DFT results

amorphous InGaZnO<sub>4</sub> with a low mass density of 5.53 g cm⁻³, O atom (neighbours Zn at 1.86 Å (which has 3 O), In at 2.03 Å (4 O), In at 2.19 Å (6 O); 2.82 Å from the defect) at an O vacancy (charge +2; the missing O was bonded to 2 In and 1 Ga; nearest metals In at 2.4 Å, In at 2.5 Å, Ga at 2.9 Å, Ga at 3.0 Å and Zn at 3.1 Å), 1 eV line broadening, absolute energy scale set by the measured peak of ZnO by LAK with a full core hole on r²SCAN geometries (remark: such values missed their lab check; a learned potential made the glass) → O K-edge absorption onset at a cross section of 0.25 Mb 530.29 eV, O K-edge absorption centroid position in the 528–548 eV window 538.20 eV, O K-edge XANES peak energy (peak 1 of 3) 530.7 eV, energy of the 2nd of 3 maxima in the oxygen K-edge X-ray absorption spectrum 534.5 eV, hν at O K-edge XAS peak 3 of 3 544.1 eV